Calculated properties

Neutral interstitial As in triclinic Ga₁₀AlInP₁₀As₂ in P1, triclinic (24-atom cell, from the pure elements) was studied in GGA-PBEsol, where its E_form equals 2.45 eV. A neutral Mo monovacancy (site 1 of 2) in beta′-MoO₃ (32-atom cell, Mo-rich) was studied in DFT-LDA (remark: doubtful: it includes the strain energy of another functional's geometry), where its E_form equals 10.82 eV.